Simulation summary

beta-Nb$_2$C (P-31m, No. 162), (10-10) surface plane, slab thickness = 15.6 Å by r2SCAN => DOS within ~0.2 eV of E$_F$ 0.485 states/eV per atom
Ti$_2$Rh$_3$, (001)-oriented film, ca. 8 Å thick, outermost rhodium exchanged for iridium by HISS => DOS within ~0.2 eV of E$_F$ 0.802 states/eV per atom
Y4AgZn (P4/mmm), (110) surface, 12.5 Å film by rev-vdW-DF2 => DOS within ~0.2 eV of E$_F$ 1.393 states/eV per atom
Ni$_2$SeTe$_2$ (P-1, No. 2), (010) surface plane, slab thickness = 10.6 Å by HSE06 => DOS within ~0.2 eV of E$_F$ 0.439 states/eV per atom
TaNbVW (F-43m), (110) surface, 11.2 Å film by HSE06 => DOS within ~0.2 eV of E$_F$ 0.907 states/eV per atom
TiVAs (P4/nmm, No. 129), (100) surface plane, slab thickness = 10.6 Å by r2SCAN+D3(BJ)+SOC => DOS within ~0.2 eV of E$_F$ 0.701 states/eV per atom
Zr$_4$RuRh (P4/mmm, No. 123), (110) surface plane, slab thickness = 4.6 Å by PBEsol => DOS within ~0.2 eV of E$_F$ 1.246 states/eV per atom
Ti4Ga5Sn (P4/m), (110) surface, 9.0 Å film by HSE06 => DOS within ~0.2 eV of E$_F$ 0.397 states/eV per atom